Computed values

AFQMC on the volume (against r2SCAN) predicts that rock-salt MgS (space group Fm-3m) has a volume correction ΔV/V from AFQMC of -1.2 %.